DFT results

[DFT (PBEsol)] BaFeTeO6 (P312) (remark: doubtful; without LO-TO splitting): top optical phonon = 668 cm⁻¹
[MACE-MPA-0 (machine-learned potential)] IrCo₂Ga (F-43m, #216) (remark: without LO-TO splitting): top optical phonon = 198 cm⁻¹
[PET-OMat-S (machine-learned potential)] Co₇Ni₂ (P-31m, #162) (remark: without LO-TO splitting): top optical phonon = 259 cm⁻¹
[PET-OMat-S (machine-learned potential)] Cs2AuMnBr6 (I4/mmm) (remark: without LO-TO splitting): top optical phonon = 272 cm⁻¹
[PET-OMat-S (machine-learned potential)] Fe₈Zn (I4/mmm, #139) (remark: without LO-TO splitting): top optical phonon = 276 cm⁻¹
[DFT (PBEsol)] CaZn4Al2 (I4/mmm) (remark: without LO-TO splitting): top optical phonon = 428 cm⁻¹
[DFT (PBEsol)] Ba₂MgBi₂ (Cmc2₁, #36) (remark: without LO-TO splitting): top optical phonon = 217 cm⁻¹
[DFT (PBEsol)] V₈Cr (I4/mmm, #139) (remark: without LO-TO splitting): top optical phonon = 265 cm⁻¹
[PET-MAD-S 1.6 (machine-learned potential)] SrCaCr2O8 (I-4m2) (remark: without LO-TO splitting): top optical phonon = 917 cm⁻¹
[DFT (PBEsol)] Cd₄HgSTe₄ (R3m, #160) (remark: without LO-TO splitting): top optical phonon = 263 cm⁻¹
[PET-MAD-S 1.6 (machine-learned potential)] Na₄LiI₅ (Immm, #71) (remark: without LO-TO splitting): top optical phonon = 207 cm⁻¹
[MEAM (force field)] Co₂Pt₇ (Fmmm, #69) (remark: without LO-TO splitting): top optical phonon = 195 cm⁻¹
[DFT (PBEsol)] MnFe₃ (I4/mmm, #139) (remark: doubtful; without LO-TO splitting): top optical phonon = 262 cm⁻¹
[PET-OMat-S (machine-learned potential)] MgLa₃Al (Cmcm, #63) (remark: without LO-TO splitting): top optical phonon = 209 cm⁻¹
[MACE-MPA-0 (machine-learned potential)] ScCuIn (P-62m, #189) (remark: without LO-TO splitting): top optical phonon = 195 cm⁻¹
[DFT (PBEsol)] TiCu₂Al (P6₃/mmc, #194) (remark: without LO-TO splitting): top optical phonon = 358 cm⁻¹